Simulation summary

Crystal; Symmetry; Method; Mean interband ε2 from 800 to 2500 nm
RuAl3; Cmcm, #63; r2SCAN; 18
Lu2Ni3Si5; Ibam; r2SCAN; 36
Hf2Te3; C2/m, #12; r2SCAN+rVV10; 22
Ca3Pd2Sb3; Cmcm, #63; r2SCAN; 11
Nb4MoSi3; I4/mcm, #140; r2SCAN; 44
TiV4Ru5; P4/mmm, #123; r2SCAN; 39
Sc3Ru3BP2; P-62m, #189; r2SCAN; 19
TbTl; Pm-3m; r2SCAN; 37